Simulation summary

We ran r2SCAN on a V_N–2H complex near the Al2O3/GaN(0001) interface (6.2 Å from the Al2O3/N-face GaN(000-1) interface (interface 2), on the GaN side) (remark: one site in one model; the passivant doesn't stay bonded at the defect; not checked against measurements) and found that its binding energy (positive if bound) relative to 2 separate atoms of interstitial H 5.1 Å into the GaN (Fermi level at the VBM of GaN) is -0.16 eV.